The (010) surface of ZrPtSi2 (zirconium platinum silicide) [Pmc21] (t_film = 6.9 Å) was studied in DFT-PBEsol, where its average DOS within approximately ±0.2 eV of the Fermi level equals 0.724 states/eV per atom. Within DFT-PBE, a (0001)-oriented Hf surface [P6/mmm] (t_film = 13.1 Å) is found to have an average DOS within approximately ±0.2 eV of the Fermi level of 0.691 states/eV per atom. a (10-10)-oriented anti-CdI2-type Ti2O surface (t_film = 15.5 Å) was studied in DFT-r2SCAN, where its average DOS within approximately ±0.2 eV of the Fermi level equals 0.878 states/eV per atom. bcc In was studied in LDA+SOC, where its average DOS within approximately ±0.2 eV of the Fermi level equals 0.483 states/eV per atom and its mean carrier speed at the Fermi energy equals 13.96 10⁵ m/s. Within DFT-r2SCAN, CuInO2 (copper indium oxide) [R3m] is found to have an average DOS within approximately ±0.2 eV of the Fermi level of 0.376 states/eV per atom and a mean carrier speed at the Fermi energy of 1.854 10⁵ m/s. The (11-20) surface of LiOsO3 (lithium osmium oxide) [R-3c] (t_film = 10.2 Å) was studied in DFT-PBE, where its average DOS within approximately ±0.2 eV of the Fermi level equals 0.444 states/eV per atom. Within DFT-r2SCAN, GdScSi2 (gadolinium scandium silicide) [Amm2] is found to have an average DOS within approximately ±0.2 eV of the Fermi level of 0.507 states/eV per atom, a mean carrier speed at the Fermi energy of 3.926 10⁵ m/s, a DOS spin polarization near EF of 0.19 % and a largest local spin magnetic moment μ_spin of 7.114 μ_B. Within DFT-PBEsol, a (001)-oriented ordered Hf0.5Ti0.5Si2 surface [P2/c] (t_film = 12.1 Å) is found to have an average DOS within approximately ±0.2 eV of the Fermi level of 0.483 states/eV per atom. Within DFT-r2SCAN, the (100) surface of SrSnP (strontium tin phosphide) [P4/nmm] (t_film = 8.6 Å) (remark: doubtful: the k-mesh, or the interpolation on it, may be too coarse) is found to have an average DOS within approximately ±0.2 eV of the Fermi level of 0.307 states/eV per atom. the Nb-Ru-Pt compound Nb2RuPt [P4/mmm] was studied in DFT-r2SCAN, where its average DOS within approximately ±0.2 eV of the Fermi level equals 0.740 states/eV per atom and its mean carrier speed at the Fermi energy equals 4.610 10⁵ m/s. Within DFT-r2SCAN, a film with its surfaces parallel to the (100) planes of NbSiAs (≈10 Å thick, As → Sn substitution at the outermost As sites) is found to have an average DOS within approximately ±0.2 eV of the Fermi level of 0.456 states/eV per atom. Within DFT-PBEsol, Zr2N [P42/mnm] is found to have an average DOS within approximately ±0.2 eV of the Fermi level of 0.513 states/eV per atom.